DFT results

When anti-La2O3-type magnesium nitride (biaxially strained by +3% in the (11-20) plane, cell otherwise fixed) is calculated with mBJ, the hole mass (harmonic mean over directions) is 0.578 m_e.

We ran rev-vdW-DF2 on beryllium sulphide in P-3m1 and found that its hole mass (harmonic mean over directions) is 0.797 m_e.

When YScIn2N4 (yttrium scandium indium nitride) in R3m (biaxially strained by +3% in the (0001) plane, cell otherwise fixed) is calculated with r²SCAN, the hole mass (harmonic mean over directions) is 0.672 m_e and the mean in-plane stress, positive in tension is 12.16 GPa.

We ran r²SCAN on La2NSF in C2/m (remark: doubtful) and found that its hole mass (harmonic mean over directions) is 1.778 m_e.

We ran GGA-PBEsol on Sn2GaAlBa2H2 in P3m1 (uniaxial ε_[0001] = +2.25%, ε⊥ = 0) and found that its hole mass (harmonic mean over directions) is 0.170 m_e, its energy relative to the unstrained cell is 1.488 meV/atom and its uniaxial stress, positive in tension is 1.062 GPa.

When Cs3SbO4 in Imm2 is calculated with SCAN (remark: doubtful), the hole mass (harmonic mean over directions) is 5.122 m_e.

When C6H4S4 in P-1 (at 1.5 GPa) is calculated with MVS, the hole mass (harmonic mean over directions) is 2.202 m_e.

When CdLi2GeTe4 in I-42m is calculated with GAM, the hole mass (harmonic mean over directions) is 0.358 m_e.